Computed values

| compound | system | theory | remark | barrier for the wall to step through the defect (easier direction) [eV] | barrier for the wall to step through the defect (harder direction) [eV] | highest overall climb for the wall to pass the defect (easier direction) [eV] | highest overall climb for the wall to pass the defect (harder direction) [eV] |
|---|---|---|---|---|---|---|---|
| Fe substituting for Ti at the 180° domain wall on (110) in tetragonal PbTiO₃ | a and b constrained to SrTiO₃ substrate values, total defect charge q = -1, defect at x, y, z = (0.5, 0.5, 0.5) in the non-polar parent phase cell, one per 91 Å² of wall area | r²SCAN on r²SCAN+rVV10 geometries | not checked against measurements; uncorrected for its images' field, which can attract the wall | 0.156 | 0.156 | 0.380 | 0.380 |
| Zr in place of Zn at the 180° domain wall on (21-30) in wurtzite ZnO | an IDB* with a kink every 2½ cells, whose step moves those kinks, charge +2, one defect per 89 Å² of wall | r²SCAN on r²SCAN+rVV10 geometries | not checked against measurements; uncorrected for its images' field, which can attract the wall | 0.087 | 0.089 | 0.743 | 0.744 |